DFT results

Crystal; Symmetry; System; Functional; Remark; Surface energy [J/m²]
Sn2TlBr5; I4/mcm, tetragonal; (001) face; r2SCAN+rVV10; -; 0.2
ZnInAlGeSb4; I-4; (312) surface; r2SCAN; may be polar; 0.6
Pt2Sc2GeTe; I-42d, tetragonal; (112) face; r2SCAN; may be polar; 1.3
Hf2B2C; R-3m, rhombohedral; (01-18) face; r2SCAN; -; 2.9
Sr4Re6O19; Pn-3; (100) surface; r2SCAN; -; 0.9
niobium diselenide (NbSe2); P63/mmc, hexagonal; (0001) face; PBEsol; -; 0.1
Mo2C; Pbcn; (121) surface; LDA; -; 3.2
chlorotrifluorosilane (SiClF3); R3m, rhombohedral; (11-23) face; r2SCAN+rVV10; -; 0.1
CdCaCs2F6; Fm-3m, cubic; (110) face; r2SCAN; -; 0.6
LiCuSb2Te4; R3m; (11-20) surface; r2SCAN; -; 0.2
neodymium orthoborate (NdBO3); Pnma, orthorhombic; (011) face; r2SCAN; -; 1.1
Li2Sn(OH)6·2H2O; P21/c, monoclinic; (010) face; r2SCAN+rVV10; -; 0.3
In2Cu2Se3S; C2, monoclinic; (20-1) face; r2SCAN; -; 0.5
PZT 75/25 (Pb4Zr3TiO12); R3m, rhombohedral; (10-11) face; r2SCAN; -; 1.1
W2TaB; Cmcm, orthorhombic; (131) face; r2SCAN; -; 3.4
cadmium selenide (CdSe); P42/mnm, tetragonal; (110) face; r2SCAN; perhaps lowered by a distortion; 0.3